Simulation summary

symmetric [1-10] tilt grain boundary on the (112) plane of C11b MoSi2 containing Mg in place of Si, GB solute coverage = 1.22 atoms nm⁻² by RPBE (remark: not checked against measurements) -> E_seg (best site, relative to the matching site in bulk MoSi2, negative if bound) -0.54 eV